First-principles data

According to r²SCAN, Ag$_{5}$Sn [Cmmm] has an E$_{f}$ of 0.03 eV per atom. According to BEEF-vdW, Fe$_{2}$GaGe [Fm-3m] (remark: doubtful: it includes the strain energy of another functional's geometry) has an E$_{f}$ of 0.01 eV per atom. According to PET-OMAD-S (machine-learned potential), LaRhBC [P4/nmm] has a highest zone-center phonon frequency of the computed cell of 992.4 cm⁻¹. According to AM05, Al$_{2}$S$_{2}$Te [I4$_{1}$md] has a cell volume per atom of 25.2 Å3/atom. At the rVV10 level, NbS$_{2}$H [R3m] shows an incompressibility of 58 GPa. At the r²SCAN level, MgMnMo$_{2}$O$_{8}$ [P-1] (2:2 superlattice) (remark: not the ground state) shows a magnetic moment per atom of 0.42 μB/atom. At the HSE06+D3 level, a free-standing 2D crystal of NiO$_{2}$ (parallel-stacked bilayer, O on top of Ni) shows a calculated lowest direct band-gap energy E$_{dir}$ of 3.035 eV and a bilayer binding energy of 0.254 J/m2. According to r²SCAN, Hg$_{3}$ZnSeSTe$_{2}$ [P3m1] (3:3 superlattice) has an E$_{f}$ of -0.28 eV per atom. According to WC, TiAuGeSi [P4/nmm] has a calculated band-gap energy of 0.00 eV. At the HSE06 level, WAl$_{5}$ [P6$_{3}$22] shows an electronic DOS in a window of about ±0.4 eV centered on the Fermi energy of 0.146 states/eV per atom. According to HSE06, Sr$_{2}$FeCuO$_{4}$ [C2/m] (2:2 superlattice) (remark: not the ground state) has a calculated band-gap energy of 1.85 eV. At the PBEsol level, MnIr$_{5}$ [Cmmm] shows a D$_{calc}$ of 20.63 g/cm³, an average nearest-neighbor distance of 2.662 Å, a unit cell dimension a of 3.796 Å, a b lattice parameter of 11.35 Å, a unit cell dimension c of 3.794 Å and an average distance between Ir and its 12 nearest neighbours of 2.683 Å.